{"compound": "quartz (SiO2)", "space_group": "P3221, #154", "system": "carbon–boron complex (CO–BSi), charge +1, C1 symmetry, local vibrational mode: the highest of 4, mainly a stretch of O-C", "method": "PBEsol at r²SCAN's lattice", "remark": "its lab check passed, but had no case like this", "harmonic wavenumber [cm-1]": 1481}
{"compound": "(110)-oriented silicon with hydrogen surface termination outside the reaction site", "system": "band of the bend of GeH bonded to three Si (2 modes per cell) at the reacting site before the step Cl* + H* → HCl(g) (at two bonded surface atoms (Si-Cl and Ge-H)), 1.3 nm² cell", "method": "DFT (PBEsol)", "harmonic wavenumber (intensity-weighted mean) [cm-1]": 552}
{"compound": "wurtzite GaN", "space_group": "P63mc, #186", "system": "hydrogen–sulfur complex (H_{i}–S_{N}), charge 0, Cs symmetry, local vibrational mode: the 3rd highest of 3", "method": "RPBE at r²SCAN's lattice", "harmonic wavenumber [cm-1]": 1179}
{"compound": "Si0.5Ge0.5(100)-(2×1), with one H on each dimer atom", "system": "band of the Si-Si stretch of Si bonded to three C and Si (mixed with the motion of the slab's own bonds; one mode per cell) at the reacting site after the step Si-H* + SiMe3(NMe2) → Si-SiMe3* + HNMe2, 1.2 nm² cell", "method": "DFT (PBEsol)", "remark": "one random arrangement of the alloy; the product may have lower forms", "harmonic wavenumber [cm-1]": 429}
{"compound": "Si2N2O", "space_group": "Cmc21", "system": "interstitial H, charge -1, C1 symmetry, local vibrational mode: the highest of 2, mainly a stretch of Si-H", "method": "r2SCAN meta-GGA", "harmonic wavenumber [cm-1]": 1989, "harmonic wavenumber (D in place of the defect's H) [cm-1]": 1427, "harmonic wavenumber (³⁰Si in place of ²⁸Si at a Si 1.52 Å from the defect's H) [cm-1]": 1988}
{"compound": "Ge(100)-(2×1), with one OH and one H on each dimer, and every OH on the same side of the row", "system": "band of the rock of CH3 bonded to N (mixed with the antisymmetric deformation of CH3 bonded to N; the highest in wavenumber of 3 such; 3 modes per cell) at the reacting site after the step O-H* + Hf(NMe2)4 → O-Hf(NMe2)3* + HNMe2, 1.3 nm² cell", "method": "rev-vdW-DF2", "remark": "the product may have lower forms", "harmonic wavenumber (intensity-weighted mean) [cm-1]": 1237}
{"compound": "alpha-Al2O3", "space_group": "R-3c, #167", "system": "carbon–carbon complex (CAl–CAl), charge -4, C1 symmetry, local vibrational mode: the 3rd highest of 5, mainly a stretch of O-C", "method": "PBEsol at r²SCAN's lattice", "remark": "its lab check passed, but had no case like this", "harmonic wavenumber [cm-1]": 1143}
{"compound": "otherwise H-terminated 4H-SiC(11-20)", "system": "band of the Si-H stretch of SiH bonded to three C (the higher in wavenumber of 2 such; 2 modes per cell) at the reacting site after the step SiH4(g) → SiH3* + H* (at two bonded surface atoms (bare Si and bare C)), 1.1 nm² cell", "method": "rev-vdW-DF2", "remark": "the product may have lower forms", "harmonic wavenumber (intensity-weighted mean) [cm-1]": 2159}
{"compound": "monoclinic HfO2", "space_group": "P21/c", "system": "C on O's site next to interstitial H, charge +1, at a 3-fold site of O, C1 symmetry, local vibrational mode: the highest of 3, mainly a stretch of C-H", "method": "r2SCAN meta-GGA", "harmonic wavenumber [cm-1]": 3142, "harmonic wavenumber (D in place of the defect's H) [cm-1]": 2301, "harmonic wavenumber (¹³C in place of ¹²C at the defect's C) [cm-1]": 3134}
{"compound": "diamond(111), with one H on each top C atom", "system": "band of the symmetric C-H stretch of CH3 bonded to Si (3 modes per cell) at the reacting site after the step C-H* + SiMe3(NMe2) → C-SiMe3* + HNMe2, 0.9 nm² cell", "method": "r²SCAN+rVV10", "remark": "the product may have lower forms", "harmonic wavenumber (intensity-weighted mean) [cm-1]": 3003, "anharmonic wavenumber (Morse estimate) [cm-1]": 2873, "harmonic wavenumber with D in place of H [cm-1]": 2158}
{"compound": "monoclinic ZrO2", "system": "titanium–silicon complex (TiZr–SiZr), charge 0, C1 symmetry, local vibrational mode: the 2nd highest of 3, mainly a stretch of O-Si", "method": "r2SCAN meta-GGA", "remark": "its lab check passed, but had no case like this; the structure may be metastable in r2SCAN", "harmonic wavenumber [cm-1]": 879, "harmonic wavenumber (³⁰Si in place of ²⁸Si at the defect's Si) [cm-1]": 874, "harmonic wavenumber (¹⁸O in place of ¹⁶O at an O 1.66 Å from the defect's Si) [cm-1]": 861}
{"compound": "β-Si3N4(0001) with NH2 and NH coverages of 6.0 and 6.0 nm⁻²", "system": "band of the scissor of NH2 bonded to Si (one mode per cell) at the reacting site before the step N-HfCl3* + NH3 → N-HfCl2(NH2)* + HCl (earlier: HfCl4 binds at N-H and loses Cl as HCl), 1.5 nm² cell", "method": "r²SCAN+rVV10", "remark": "such values missed their lab check in r2SCAN+rVV10", "harmonic wavenumber [cm-1]": 1555, "harmonic wavenumber with D in place of H [cm-1]": 1171}
{"compound": "clean (0001) surface of ruthenium", "system": "band of the C-H stretch of CH bonded to two C and Ru (the lower in wavenumber of 2 such; 2 modes per cell) at the reacting site after the step aniline → NHPh* + H* (aniline dissociates at a bond to H), 1.0 nm² cell", "method": "DFT (PBEsol)", "remark": "such values missed their lab check in r2SCAN+rVV10; the product may have lower forms", "harmonic wavenumber (intensity-weighted mean) [cm-1]": 2964}
{"compound": "bare AlN(10-10)", "system": "band of the antisymmetric C-H stretch of CH3 bonded to Al and Si (one mode per cell) at the reacting site after the step SiMe3(NMe2) → SiMe3* + NMe2*, 0.9 nm² cell", "method": "r²SCAN+rVV10", "remark": "the product may have lower forms", "harmonic wavenumber [cm-1]": 3001, "anharmonic wavenumber (Morse estimate) [cm-1]": 2870, "harmonic wavenumber with D in place of H [cm-1]": 2219}
{"compound": "MgO", "space_group": "Fm-3m, #225", "system": "hydrogen–nitrogen complex (H_{i}–N_{O}), charge 0, C3v symmetry, local vibrational mode: the highest of 2, mainly a stretch of N-H", "method": "RPBE at r²SCAN's lattice", "harmonic wavenumber [cm-1]": 3368}
{"compound": "c-In2O3", "system": "tungsten–carbon complex (WIn–CO), charge +1, C1 symmetry, local vibrational mode: the highest of 2, mainly a stretch of W-C", "method": "RPBE at r²SCAN's lattice", "remark": "its lab check passed, but had no case like this", "harmonic wavenumber [cm-1]": 987}